Calculated properties

HSE06+D3 run on MgI2 [R-3m] finished: calculated minimum direct band gap = 4.768 eV
rMGGAC run on Li2BeSnS4 [I-4] finished: calculated minimum direct band gap = 3.575 eV
HSE run on Zr3VC4 [Cmmm] finished: compression modulus = 254 GPa
HSE06+D3(BJ) run on Hf4SnS6Se4 [P3m1] finished: calculated minimum direct band gap = 2.092 eV, hole conductivity effective mass (directional harmonic mean) = 0.334 mₑ
MS0 run on La3Tl3Se2STe3 [Cm] finished: volume per atom = 35 Å3/atom
v2-sregTM run on Hf2TaSe2Te4 [P3m1] finished: DOS near E_F (about ±0.2 eV) = 0.394 states/eV per atom
HISS run on RhPdZnAl [P4mm] finished: calculated energy gap = 0.0 eV
HSE run on TaNbInC [P-6m2] finished: frequency of the lowest Γ-point optical mode (negative values denote imaginary frequencies) = 62.23 cm-1
evGW0@r2SCAN run on AgZnInSe3 [Cm], constrained to the AgCdInSe3 lattice finished: calculated energy gap = 0.6 eV
EAM (force field) run on Ni2Al [Cmc2_1], under 10 GPa (remark: without LO-TO splitting) finished: maximum zone-center phonon frequency (no LO-TO splitting) = 412 cm-1
GGA-PBEsol run on Pb2CdSnS4 [R3m] finished: formation energy from the elements = -0.5 eV atom⁻¹
HSE run on NiAu4Ag [P4/mmm], shear strain of +1.5% between the [100] and [001] directions finished: DOS near E_F (about ±0.2 eV) = 0.312 states/eV per atom, strain-induced change in total energy = 0.229 meV per atom, shear component of the stress tensor = 0.490 GPa